DFT results

- bond-breaking step MoOF4* → MoOF3* + F* on hydrogen-precovered molybdenum (110), 10.7 H nm⁻², surface cell area 1.12 nm²: rev-vdW-DF2 (remark: the saddle is mainly another motion than the bond's breaking) Mo-F distance in the transition state (breaking bond) 3.25 Å, magnitude of the transition state's imaginary frequency (rigid slab) 155 cm-1, net Bader charge on the adsorbate in the transition state -1.92 e, zero-point correction to the forward barrier -0.03 eV